Simulation summary

* InGaZnO₄ with an amorphous structure, O atom (bonded to 2 In, 1 Ga and 1 Zn; 3.11 Å from the defect) at an O vacancy holding one H (charge +1; as H on metal; the missing O was bonded to 1 In, 1 Ga and 1 Zn; nearest metals Zn at 1.9 Å, Ga at 2.0 Å, In at 2.2 Å, Ga at 2.6 Å and Ga at 2.9 Å): HSE06 on r2SCAN geometries (remark: such values missed their lab check; a learned potential made the glass) C_Q(¹⁷O) -1.77 MHz